DFT results

According to LAK, WPt in Pmma has a theoretical band gap of 0.00 eV.

At the HSE06 level, MnNi₂Pt₉ in P-3m1 shows a theoretical band gap of 0.00 eV.

At the QSGW level, Sc₃AlN₄ in Pm-3m shows a theoretical band gap of 1.54 eV.

According to HSE06, Ti2TaNbC4 in Pmmm has a theoretical band gap of 0.00 eV.

At the PBEsol+D3(BJ) level, tetrafluorogermane (GeF₄) in I-43m (at 6 gigapascals) shows a theoretical band gap of 4.53 eV.

At the HISS level, Nb₃Co₂Cu in P-3m1 shows a theoretical band gap of 0.00 eV.

At the HSE06 level, AlScGe₂O₇ in C2 shows a theoretical band gap of 5.90 eV.

At the r²SCAN+D3(BJ) level, BaBi₂O₄ in C2/m (ε_biax = +1.2% in the (100) plane) shows a theoretical band gap of 3.07 eV.

According to BLYP, Ta₅Rh in P4/mmm has a theoretical band gap of 0.00 eV.

According to DD-RSH-CAM, Rb2PdAsP in P21/m (+2.4% biaxial strain in the (001) plane, other dimensions held) has a theoretical band gap of 1.93 eV.

At the HSE06 level, SrCuZnGa₂ in I-4m2 (in the SrAuZnGa₂ lattice) shows a theoretical band gap of 0.00 eV.

According to HSE06, Hf₂TiSiC₄ in P3m1 (at 2 gigapascals) has a theoretical band gap of 1.57 eV.